LiLa$_{2}$Ge$_{4}$Si$_{2}$ (space group Cmmm) | r2SCAN | reflectance (450 nm): 51 % | reflectance (550 nm): 57 % | reflectance (633 nm): 63 % | reflectance (650 nm): 63 %
La$_{2}$NTe (space group Cccm) | r2SCAN+rVV10 | electrons outside the atoms per formula unit: 0.11
Sr$_{2}$Pd$_{5}$Ag$_{12}$ (space group R$\bar{3}$m) | r2SCAN | nearest neighbours (Pd–Ag): 2.73 Å | nearest neighbours (Pd–Pd): 2.76 Å | nearest neighbours (Sr–Pd): 3.15 Å
La$_{3}$Fe$_{4}$CmO$_{12}$ (space group Pm) | r2SCAN+U shifted to the HSE06 gap | refractive index at 589 nm (along b): 2.32 | refractive index at 589 nm (at 12° from c): 2.34 | refractive index at 589 nm (at 12° from a): 2.35
C6H9N3S3 (space group P63/m) | r2SCAN+rVV10 | mean Bader charge (C): 0.43 e | mean Bader charge (H): 0.08 e | mean Bader charge (N): -1.26 e | mean Bader charge (S): 0.15 e
Rb$_{2}$AgLuCl$_{6}$ (space group Fm$\bar{3}$m) | r2SCAN+rVV10 | mean Bader basin volume (Rb): 30.3 Å³ | mean Bader basin volume (Ag): 18.1 Å³ | mean Bader basin volume (Lu): 12.9 Å³ | mean Bader basin volume (Cl): 32.3 Å³
BaPtZnGa (space group R3m) | r2SCAN | shear modulus: 22.4 GPa | Young's modulus: 60.1 GPa | Poisson ratio: 0.34 | density: 7.93 g/cm³ | hydrostatic bulk modulus: 60.5 GPa | universal anisotropy index: 2.4
Sr$_{4}$MgIn$_{2}$ (space group R$\bar{3}$m) | r2SCAN | absorption of a small sphere in water (400 to 700 nm): 27 μm²/μm³ | absorption of a small sphere in water (700 to 1350 nm): 8.0 μm²/μm³
Nb2MoTe6 (space group C2/m) | r2SCAN+rVV10 | states at Fermi level with spin-orbit coupling: 0.29 per eV per atom
CoAlW$_{2}$O$_{8}$ (space group P$\bar{1}$) | r2SCAN+U | field gradient Vzz (Co): -9.02 ×10²¹ V/m² | field gradient's asymmetry (Co): 0.82 | quadrupole coupling size (Co): 91.6 MHz | highest NQR line (Co): 18.2 MHz | field gradient Vzz (Al): -1.52 ×10²¹ V/m² | field gradient's asymmetry (Al): 0.94
TiMo5Ga2 (space group P-4m2) | r2SCAN | volume: 15.2 Å³/atom
MgTe$_{2}$ (space group Pnnm) | r2SCAN+rVV10 shifted to the HSE06 gap | refractive index at long wavelengths: 2.91 | electronic permittivity: 8.47 | refractive index at 589 nm: 3.49 | birefringence at long wavelengths: 0.606 | birefringence at 589 nm: 1.304 | onset of direct absorption at 1 per μm: 1.82 eV
La3NTeSe (space group P21/m) | r2SCAN+rVV10 | resistivity times mean free path along worst axis: 101 ×10⁻¹⁶ Ω m²
LiCrV(PO$_{4}$)$_{2}$F$_{2}$ (space group P1) | r2SCAN+U | other spins edge below the valence band top: 1.05 eV | other spins edge above the conduction band bottom: 0.87 eV
ZnAl$_{2}$Cl$_{8}$ (space group C2/m) | HSE06 | calculated band gap: 5.82 eV
LaNdOs$_{2}$P$_{2}$O$_{2}$ (space group P4mm) | r2SCAN | formation energy: -2.05 eV/atom